{"formula": "Mg2CdHgTe4", "sg": "Amm2", "case": "neutral Mg vacancy, 32-atom cell, from the pure elements", "xc": "DFT-r2SCAN", "E_form [eV]": 4.04}
{"formula": "CaPtAl", "sg": "Pnma", "case": "(100) surface, 14.2 Å film", "xc": "DFT-HSE06", "calculated band gap [eV]": 0.00}
{"formula": "lanthanum ruthenium germanide LaRuGe", "sg": "No. 129", "case": "neutral Vac_Ru defect, 24-atom supercell", "xc": "DFT-HSE06", "N(E) within ~0.4 eV of EF [states/eV per atom]": 0.593}
{"formula": "FeIn2Se4", "sg": "I-42m", "case": "(101) surface, 10.3 Å film", "xc": "PET-OMat-S (machine-learned potential)", "specific surface energy [J m⁻²]": 0.34}
{"formula": "Pt2CuAl", "sg": "P4/mmm", "xc": "r2SCAN+D3(BJ)+SOC", "N(E) within ~0.4 eV of EF [states/eV per atom]": 0.210}
{"formula": "HfRhGe", "sg": "P31m", "case": "neutral Ge-on-Hf antisite, 27-atom cell", "xc": "DFT-r2SCAN", "N(E) within ~0.4 eV of EF [states/eV per atom]": 0.482}
{"formula": "orthorhombic perovskite O3ScY", "case": "Fe_Sc defect, Fe doping level: 25%", "xc": "DFT-PBEsol", "remark": "doubtful: two programs disagree under PBEsol", "net magnetic moment of the simulation cell (spin only) [μB]": 5, "maximum site-projected spin moment [μB]": 3.882}
{"formula": "tin germanide SnGe2", "sg": "No. 12", "case": "(001)-oriented surface, 8.2 Å slab, dangling bonds saturated with H", "xc": "WC", "ionization potential [eV]": 4.12}
{"formula": "Ga3Al4BN8", "sg": "Cm", "case": "neutral Al vacancy (site 3 of 3), 32-atom cell", "xc": "DFT (LDA)", "remark": "doubtful: the cell, or its vacuum, may be too small for this result", "calculated largest energy gap near the Fermi level [eV]": 2.253, "calculated E_gap (HOMO-LUMO) [eV]": 0.417}
{"formula": "CMgN2", "case": "film, in (11-20) orientation,, thickness ≈ 8 Å, Cd substituted for the outermost Mg", "xc": "EV93", "ionization potential [eV]": 4.55}
{"formula": "vanadium molybdenum germanide VMo4Ge3", "sg": "No. 140", "xc": "vdW-DF3-opt1", "remark": "doubtful: it includes the strain energy of another functional's geometry", "formation energy from the elements [eV per atom]": -0.21}
{"formula": "Zr2Ta2MoC5", "sg": "Imm2", "case": "B substituting for C (site 2 of 5), 1 in 15", "xc": "DFT-PBEsol", "remark": "doubtful: it relaxed to a cell whose proportions differ from the given one's by over 8%", "energy of substitution [eV]": 0.05}
{"formula": "titanium nitride Ti4N", "sg": "No. 221", "case": "neutral Vac_Ti defect (12-fold site), supercell of 35 atoms, under nitrogen-rich conditions", "xc": "DFT-r2SCAN", "E_form [eV]": 1.29}
{"formula": "intermetallic Mo4Ru6CoNi", "sg": "No. 8", "xc": "SevenNet-0 (machine-learned potential)", "formation energy from the elements [eV per atom]": 0.07}
{"formula": "barium strontium zinc oxide BaSrZn2O4", "sg": "No. 38", "xc": "DD-r2SCANH", "calculated band gap [eV]": 4.91}
{"formula": "AsCa2NZn", "sg": "No. 11", "xc": "DFT-PBEsol", "harmonic mean of the directional hole effective masses [m_e]": 0.200}
{"formula": "nickel zinc oxide Ni4ZnO5", "sg": "No. 12", "case": "(100)-oriented surface, t_film = 12.8 Å", "xc": "DFT-PBEsol", "remark": "not the ground state; doubtful", "spin polarization P close to the Fermi level [%]": -37.79, "maximum site-projected spin moment [μB]": 1.373}
{"formula": "intermetallic Gd3Pd3CdSn2", "sg": "No. 38", "xc": "DFT-HSE06", "formation energy from the elements [eV per atom]": -0.94}
{"formula": "lanthanum lutetium iridium telluride La4Lu2IrTe2", "sg": "No. 38", "xc": "DFT-r2SCAN", "N(E) within ~0.4 eV of EF [states/eV per atom]": 0.886, "highest Γ-point phonon frequency of the simulation cell [cm⁻¹]": 147.3}
{"formula": "Sr2Sc2O5", "sg": "C2/m", "xc": "SevenNet-0 (machine-learned potential)", "formation energy from the elements [eV per atom]": -3.19}
{"formula": "intermetallic Ag4Au2Cu", "sg": "No. 71", "xc": "DFT-PBEsol", "polycrystalline transverse sound velocity [km s⁻¹]": 1.598, "θD from the mean sound velocity [K]": 213.1}
{"formula": "ilmenite CdSnO3", "sg": "R-3", "case": "Er dopant on a Sn site, sublattice concentration 1/8", "xc": "DFT-PBEsol", "net magnetic moment of the simulation cell (spin only) [μB]": 4, "maximum site-projected spin moment [μB]": 3.072}
{"formula": "intermetallic Zr2PtPdAl2", "sg": "No. 187", "xc": "DFT-r2SCAN", "N(E) within ~0.4 eV of EF [states/eV per atom]": 0.606}
{"formula": "Hf2MoPd", "sg": "Fm-3m", "case": "(110) surface, 6.9 Å film", "xc": "mTASK", "N(E) within ~0.2 eV of EF [states/eV per atom]": 0.656}
{"formula": "ordered FeGa0.25Al0.75", "sg": "No. 47", "case": "Ni_Fe defect (next to 6 Al and 2 Ga), site fraction 1/16", "xc": "DFT (LDA)", "remark": "doubtful: it includes the strain energy of another functional's geometry", "energy of substitution [eV]": -0.72}
{"formula": "MgZrSb", "case": "(100) film, about 11 Å thick (on the ordered crystal's own axes), with Cd for the outermost Mg", "xc": "vdW-DF3-opt2", "N(E) within ~0.2 eV of EF [states/eV per atom]": 0.430}
{"formula": "intermetallic Ta6PtSn", "sg": "No. 200", "case": "neutral Vac_Pt defect, 32-atom cell, chemical potentials of the pure elements", "xc": "SevenNet-0 (machine-learned potential)", "E_form [eV]": 4.17}
{"formula": "BHf4N4Zr", "sg": "No. 87", "xc": "DFT-r2SCAN", "ρ_calc [g/cm3]": 12.00, "average nearest-neighbor distance [Å]": 2.248, "unit cell dimension a [Å]": 7.272, "lattice constant c [Å]": 4.564, "average distance d_avg from Hf to the 6 nearest atoms [Å]": 2.286, "average distance d_avg from Zr to the 6 nearest atoms [Å]": 2.327}
{"formula": "Sc3Cu4Si2", "sg": "P-62m", "xc": "DFT-PBEsol", "formation energy from the elements [eV per atom]": -0.56}
{"formula": "uranium iridium silicide UIr2Si2", "sg": "No. 139", "case": "Hf_U defect, site fraction 1/6", "xc": "PET-OMat-S (machine-learned potential)", "energy of substitution [eV]": -0.31}
{"formula": "intermetallic SrCuBi", "sg": "No. 160", "xc": "mBEEF", "N(E) within ~0.4 eV of EF [states/eV per atom]": 0.173}
{"formula": "intermetallic In6GaSn2", "sg": "No. 12", "case": "(100)-oriented surface, t_film = 18.6 Å", "xc": "DFT-HSE06", "remark": "doubtful: it includes the strain energy of another functional's geometry", "specific surface energy [J m⁻²]": 0.45}